DFT results

At the HSEsol level, LaPdSb in F-43m shows a calculated band-gap energy of 0.6 eV.